Computed values

Sr2TiHfO6 (P4/mmm) was studied in PBE (remark: doubtful), where its average electron effective mass equals 0.67 m0.
cubic HfSr2GeO6 (Fm-3m, no. 225) (with the lattice vectors of Sr2HfSnO6) was studied in revPBE, where its average electron effective mass equals 0.33 m0.